{"formula": "Mg4Hg2SeTe5", "sg": "P3m1", "case": "-0.8% uniaxial strain along [11-20]", "xc": "PET-OMat-S (machine-learned potential)", "wavenumber of the lowest-lying optical phonon at the Brillouin zone centre (negative if imaginary) [cm^-1]": 15.60}
{"formula": "Li2Hg2PSb", "sg": "R3m", "xc": "DFT-r2SCAN", "wavenumber of the lowest-lying optical phonon at the Brillouin zone centre (negative if imaginary) [cm^-1]": 27.13}
{"formula": "LaAlSeS", "sg": "Pm", "xc": "MACE-MPA-0 (machine-learned potential)", "wavenumber of the lowest-lying optical phonon at the Brillouin zone centre (negative if imaginary) [cm^-1]": 98.78}
{"formula": "GaCoF6", "sg": "R-3", "xc": "CHGNet 0.3.0 (machine-learned potential)", "wavenumber of the lowest-lying optical phonon at the Brillouin zone centre (negative if imaginary) [cm^-1]": 98.74}
{"formula": "magnesium titanate", "sg": "R32", "xc": "PET-OMAD-S (machine-learned potential)", "wavenumber of the lowest-lying optical phonon at the Brillouin zone centre (negative if imaginary) [cm^-1]": -213.2}
{"formula": "Cd5Se3Te2", "sg": "R3m", "case": "+1.5% uniaxial strain along [0001], other dimensions held", "xc": "DFT-HSE06", "wavenumber of the lowest-lying optical phonon at the Brillouin zone centre (negative if imaginary) [cm^-1]": 23.20}
{"formula": "Au9Pt2Ni", "sg": "C2/m", "case": "+3% biaxial strain in the (001) plane, other dimensions held", "xc": "DFT-PBEsol", "wavenumber of the lowest-lying optical phonon at the Brillouin zone centre (negative if imaginary) [cm^-1]": 39.43}
{"formula": "PtLuP", "sg": "P-6m2", "case": "on the lattice of YPtP", "xc": "PET-OMAD-S (machine-learned potential)", "wavenumber of the lowest-lying optical phonon at the Brillouin zone centre (negative if imaginary) [cm^-1]": 82.36}
{"formula": "W5Al2", "sg": "R-3m", "xc": "DFT-r2SCAN", "wavenumber of the lowest-lying optical phonon at the Brillouin zone centre (negative if imaginary) [cm^-1]": 104.2}
{"formula": "platinum monogermanide", "sg": "P3m1", "xc": "DFT-r2SCAN", "wavenumber of the lowest-lying optical phonon at the Brillouin zone centre (negative if imaginary) [cm^-1]": 43.98}
{"formula": "HfCaNa2Te4", "sg": "P2/m", "case": "-2.4% biaxial strain in the (001) plane", "xc": "DFT-HSE06", "wavenumber of the lowest-lying optical phonon at the Brillouin zone centre (negative if imaginary) [cm^-1]": 49.92}
{"formula": "CaP2", "sg": "P21/m", "xc": "DFT (LDA)", "wavenumber of the lowest-lying optical phonon at the Brillouin zone centre (negative if imaginary) [cm^-1]": 106.7}
{"formula": "AlBN2", "sg": "P-4m2", "case": "at 2.5 GPa", "xc": "DFT-r2SCAN", "wavenumber of the lowest-lying optical phonon at the Brillouin zone centre (negative if imaginary) [cm^-1]": 251.5, "κl,avg (300 K) [W/(m K)]": 134.3, "κ_lat ⊥ c at room temperature [W/(m K)]": 155.2, "lattice contribution to the c-axis thermal conductivity at room temperature [W/(m K)]": 92.65, "isotopically pure lattice thermal conductivity κ_pure at room temperature, averaged over x, y and z [W/(m K)]": 138.4}
{"formula": "IrMo2Si3", "sg": "P4/mmm", "xc": "DFT-r2SCAN", "wavenumber of the lowest-lying optical phonon at the Brillouin zone centre (negative if imaginary) [cm^-1]": 45.80}
{"formula": "Ni5Sc", "sg": "F-43m", "xc": "DFT-PBEsol", "wavenumber of the lowest-lying optical phonon at the Brillouin zone centre (negative if imaginary) [cm^-1]": 99.10}
{"formula": "InTlS", "sg": "Cmcm", "case": "-0.8% biaxial strain in the (001) plane", "xc": "PET-OMAD-S (machine-learned potential)", "wavenumber of the lowest-lying optical phonon at the Brillouin zone centre (negative if imaginary) [cm^-1]": 27.39}
{"formula": "GeSn10C", "sg": "P3m1", "xc": "DFT-r2SCAN", "wavenumber of the lowest-lying optical phonon at the Brillouin zone centre (negative if imaginary) [cm^-1]": 24.84}
{"formula": "ScMg2Ge", "sg": "P4/mmm", "xc": "DFT-PBEsol", "wavenumber of the lowest-lying optical phonon at the Brillouin zone centre (negative if imaginary) [cm^-1]": 147.0}
{"formula": "In4AlN2As3", "sg": "R3m", "case": "on the lattice of Ga4AlN2As3", "xc": "DFT-PBEsol", "wavenumber of the lowest-lying optical phonon at the Brillouin zone centre (negative if imaginary) [cm^-1]": -48.18}
{"formula": "Sc6Mg2CO", "sg": "Fm-3m", "xc": "DFT-HSE06", "wavenumber of the lowest-lying optical phonon at the Brillouin zone centre (negative if imaginary) [cm^-1]": 72.36}
{"formula": "gallium monochloride", "sg": "Cmcm", "xc": "DFT (LDA)", "remark": "doubtful: it relaxed to a cell whose proportions differ from the given one's by over 8%", "wavenumber of the lowest-lying optical phonon at the Brillouin zone centre (negative if imaginary) [cm^-1]": 44.85}
{"formula": "Sb2S5", "sg": "C2/c", "xc": "DFT-PBEsol", "wavenumber of the lowest-lying optical phonon at the Brillouin zone centre (negative if imaginary) [cm^-1]": 35.19}
{"formula": "Al3Pt4La", "sg": "R-3m", "case": "+0.75% biaxial strain in the (11-20) plane", "xc": "PET-OMat-S (machine-learned potential)", "wavenumber of the lowest-lying optical phonon at the Brillouin zone centre (negative if imaginary) [cm^-1]": 60.48}
{"formula": "Ga4Pt3Sr", "sg": "P4/mmm", "xc": "DFT-PBEsol", "wavenumber of the lowest-lying optical phonon at the Brillouin zone centre (negative if imaginary) [cm^-1]": 57.30, "phonon-limited in-plane resistivity ρab at room temperature [uOhm cm]": 16.00, "phonon resistivity ρph parallel to c at room temperature [uOhm cm]": 31.09, "electron-phonon interaction constant lambda": 0.544, "mean free path le of conduction electrons at room temperature [nm]": 6.513}